Simulation summary

HSE06 run on TaTlF6(11-20) slab (No. 166), 11.6 Å film finished: ionization energy = 9.51 eV
r²SCAN-L run on MgYScAl (F-43m), Ca substituting for Y, 1 in 8 finished: density of states within about 0.4 eV of the Fermi level = 0.649 states/eV per atom
TM run on Au3V (No. 59), niobium substitutional on vanadium, 1 in 8 finished: density of states within about 0.4 eV of the Fermi level = 0.746 states/eV per atom, spin polarisation near the Fermi level = 10.92 %, net spin moment of the cell = 2.028 μB, largest spin moment on one atom = 2.082 μB
PBEsol run on MgSr4Ba5 (No. 123) finished: elastic constant C33 = 11.69 GPa, elastic constant C44 = 12.35 GPa, Poisson's ratio (Hill average) = 0.283, longitudinal speed of sound in a polycrystal = 2.369 km/s, transverse speed of sound in a polycrystal = 1.303 km/s, elastic Debye temperature = 115.3 K
HSE06 run on ordered W0.25Mo0.75Se1.25Te0.75 (No. 6), neutral missing selenium atom (site 3 of 5), 24-atom cell finished: theoretical widest gap near the Fermi level = 0.558 eV, theoretical gap between filled and empty levels = 0.558 eV
OFR2 run on NiRu3Mo2 (No. 187) finished: density of states within about 0.4 eV of the Fermi level = 1.124 states/eV per atom, spin polarisation near the Fermi level = -6.57 %, largest spin moment on one atom = 0.288 μB
SOGGA run on cubic yttrium(III) oxide (No. 206), sodium substitutional on yttrium (site 1 of 2), 1 in 16 finished: substitution energy = 9.20 eV
HSE06 run on AgMo5 (No. 12) finished: density of states within about 0.2 eV of the Fermi level = 0.435 states/eV per atom